Calculated properties

compound & space group & system & method & remark & Ru-Al bond length (most elongated bond of this type) under a tensile strain of 10% [Å] & Ru-Al bond length (most elongated bond of this type) under a tensile strain of 12.5% [Å] & Ru-Al bond length (most elongated bond of this type) under a tensile strain of 15% [Å] & Ru-Al bond length (most elongated bond of this type) under a tensile strain of 17.5% [Å] & Ru-Al bond length (most elongated bond of this type) under a tensile strain of 20% [Å] & Ru-Al bond length (most elongated bond of this type) under a tensile strain of 22.5% [Å] \\
\hline
Ru2Al3 & I4/mmm & Os2Al3-type structure, in tension along [110], other stresses relaxed & r²SCAN & past the first instability in r2SCAN & 2.695 & 2.745 & 2.796 & 2.846 & 2.897 & 2.947 \\